Within TPSS, Zn2LaTaN4 (space group I-4m2) (external pressure of 6 GPa) is found to have a density of electronic states g(E) within roughly 0.2 eV on either side of the Fermi level of 0.019 states/eV per atom.
rocksalt ZrN (space group Fm-3m) was studied in DFT (LDA), where its density of electronic states g(E) within roughly 0.2 eV on either side of the Fermi level equals 0.340 states/eV per atom and its average vF equals 10.04 10⁵ m/s.
Within DFT-PBE, HfTaN2 (space group P-6m2) ([0001] axis strained uniaxially by +1%) is found to have a density of electronic states g(E) within roughly 0.2 eV on either side of the Fermi level of 0.309 states/eV per atom, an average vF of 4.993 10⁵ m/s, a strain energy of 1.663 meV atom⁻¹ and a σ_uniaxial (tensile > 0) of 5.269 GPa.
Within DFT-PBE, Co4GeBi (space group P-6m2) (remark: doubtful) is found to have a density of electronic states g(E) within roughly 0.2 eV on either side of the Fermi level of 1.325 states/eV per atom.